At the DFT (r2SCAN) level, ScLu3S4 [Pm-3m] shows a volume per atom of 18.9 Å³/atom. At the DFT (r2SCAN) level, the (0001) surface of Mn3Ir [P63/mmc] (4.0 Å film) (remark: doubtful) shows an average DOS within approximately ±0.2 eV of the Fermi level of 1.110 states/eV per atom. According to DFT (LDA), a neutral Se vacancy (site 4 of 6) in a sheet of BiSb3Se6 (20-atom cell, from the pure elements) has a formation energy E_f of 1.86 eV. According to DFT (r2SCAN), the (010) surface of ScAlN2 [Pna21] (3.4 Å film) has a calculated bandgap of 2.49 eV. According to SCAN, Sb(Se) (site 2 of 3) in a sheet of W3Se5S (substituted fraction x = 1/20) (remark: doubtful) has a work function of 5.15 eV. At the DFT (LDA) level, a (111)-oriented surface of cubic diamond (C) (hydrogen-terminated film, 8.2 Å thick) shows an EA of 1.07 eV. According to DFT-PBE, As(S) in a sheet of MoS2 (substituted fraction x = 1/24) (remark: doubtful: it includes the strain energy of another functional's geometry) has a substitution energy E_sub of 2.06 eV. According to r2SCAN+D3(BJ)-ATM, SnZn3MgSiO8 [R3m] has an orientationally averaged electronic relative permittivity εr,∞ of 3.849, a zero-frequency electronic refractive index (directional average) of 1.962 and an optical anisotropy Δn (ne − no) of 0.019. At the HSEsol level, a sheet of scacchite (MnCl2) (2-layer slab) (remark: not the ground state) shows an EA of 3.35 eV. At the r2SCAN+rVV10 level, V(N)× (site 2 of 2) in BN [P-6m2] (36-atom supercell) shows a mean radial displacement of the defect's first coordination shell (positive outward) of -0.082 angstrom and a maximum host-atom displacement of 0.082 angstrom. According to DFT (r2SCAN), ReW4 [R-3m] has an average DOS within approximately ±0.2 eV of the Fermi level of 0.598 states/eV per atom. As measured, CrSi (P213) has a work function of 3.47 eV (298 K). According to DFT-PBEsol, B20 CrSi(001) (slab thickness = 11.4 Å) (remark: doubtful) has a work function of 4.45 eV.